{"formula": "amorphous ternary oxide containing indium and zinc in a mole ratio of 1 to 5", "case": "Zn atom (bonded to 4 O; 2.82 Å from the defect) at an O vacancy holding one H (charge +1; as H on metal; the missing O was bonded to 1 In and 3 Zn; nearest metals Zn at 2.1 Å, Zn at 2.2 Å, Zn at 2.4 Å, In at 2.4 Å and Zn at 3.1 Å)", "xc": "HSE06 on r2SCAN geometries", "remark": "such values missed their lab check; a learned potential made the glass; the sign means little, as η is near 1", "C_Q (e²qQ/h) of ⁶⁷Zn [MHz]": -17.5}
{"formula": "amorphous ternary oxide containing indium and zinc in a mole ratio of 1 to 2", "case": "Zn atom (bonded to 3 O; to 4 O without the defect; 2.47 Å from the defect) at an O vacancy (charge +2; the missing O was bonded to 1 In and 3 Zn; nearest metals Zn at 1.8 Å, In at 2.5 Å, Zn at 2.5 Å, Zn at 2.6 Å and In at 3.3 Å)", "xc": "HSE06 on r2SCAN geometries", "remark": "such values missed their lab check; a learned potential made the glass; includes a lasting rearrangement of the glass", "C_Q (e²qQ/h) of ⁶⁷Zn [MHz]": 52.3}
{"formula": "amorphous ternary oxide containing gallium and zinc in a mole ratio of 1 to 5", "case": "Zn atom (bonded to 4 O; 3.09 Å from the defect) at an O vacancy holding one H (charge -1; as H on metal; the missing O was bonded to 4 Zn; nearest metals Zn at 1.6 Å, Zn at 1.8 Å, Zn at 2.1 Å, Zn at 2.3 Å and Zn at 3.1 Å)", "xc": "r2SCAN meta-GGA", "remark": "such values missed their lab check; a learned potential made the glass; it may ionize in a larger cell; metals trap two of the electrons, and in HSE06 such forms are almost never as stable as charge +1", "C_Q (e²qQ/h) of ⁶⁷Zn [MHz]": -19.8, "asymmetry parameter η of the electric field gradient tensor": 0.86}
{"formula": "amorphous In-Zn oxide (In:Zn = 1:3)", "case": "Zn atom (bonded to 4 O; 3.70 Å from the defect) at an O vacancy holding one H (charge +1; as H on metal; the missing O was bonded to 1 In and 3 Zn; nearest metals Zn at 2.0 Å, Zn at 2.1 Å, In at 2.4 Å, Zn at 2.8 Å and Zn at 3.4 Å)", "xc": "r2SCAN meta-GGA", "remark": "such values missed their lab check; a learned potential made the glass", "C_Q (e²qQ/h) of ⁶⁷Zn [MHz]": 12.7, "asymmetry parameter η of the electric field gradient tensor": 0.51}
{"formula": "amorphous phase of In-Ga-Zn-O with 2:1:3 cation stoichiometry", "case": "Zn atom (bonded to 4 O at 1.96 to 2.01 Å), pristine, quenched model 7", "xc": "r2SCAN meta-GGA", "remark": "such values missed their lab check; a learned potential made the glass", "C_Q (e²qQ/h) of ⁶⁷Zn [MHz]": 24.0, "asymmetry parameter η of the electric field gradient tensor": 0.28}
{"formula": "amorphous phase of In-Ga-Zn-O with 1:1:4 cation stoichiometry", "case": "Zn atom (with a share of the trapped electrons; neighbours O at 2.03, 2.06 and 2.06 Å; nearest metal Zn at 2.45 Å; 2.31 Å from the defect) at interstitial H (charge -1; as a hydroxyl; nearest metals Zn at 2.3 Å, Zn at 2.5 Å, Zn at 2.5 Å, Zn at 2.6 Å and Zn at 2.9 Å)", "xc": "r2SCAN meta-GGA", "remark": "such values missed their lab check; a learned potential made the glass; metals trap two of the electrons, and in HSE06 such forms are almost never as stable as charge +1; includes a lasting rearrangement of the glass", "C_Q (e²qQ/h) of ⁶⁷Zn [MHz]": -13.0, "asymmetry parameter η of the electric field gradient tensor": 0.27}
{"formula": "amorphous In-Ga-Zn oxide (In:Ga:Zn = 2:3:1)", "case": "Zn atom (bonded to 4 O; 2.96 Å from the defect) at an O vacancy (charge +2; the missing O was bonded to 1 In and 2 Ga; nearest metals Ga at 2.2 Å, In at 2.2 Å, Ga at 2.8 Å, Zn at 3.0 Å and In at 3.1 Å)", "xc": "LAK on r2SCAN geometries", "remark": "such values missed their lab check; a learned potential made the glass", "C_Q (e²qQ/h) of ⁶⁷Zn [MHz]": -11.2}